{"formula": "diffusion of the Ir self-interstitial along the coincidence interface of IrAl(110) with O-terminated α-quartz SiO2(0001)", "case": "10:6 heterointerface supercell, azimuthal angle 0°, misfit strain of 1.4% and -0.6% accommodated in SiO2", "xc": "DFT-PBEsol", "remark": "the same calculation in r2SCAN missed its lab check; an idealized interface; metastable, as the host can rebuild around the defect", "defect segregation energy, E_seg, from the IrAl bulk to the boundary (negative for attraction) [eV]": -6.46}
{"formula": "diffusion of the pair of substitutional Cl and a vacancy on Ir sites along the Σ3 (112)[1-10] symmetric tilt grain boundary in CsCl-type IrAl", "xc": "DFT-PBEsol", "remark": "not checked against measurements", "defect segregation energy, E_seg, from the IrAl bulk to the boundary (negative for attraction) [eV]": -1.50}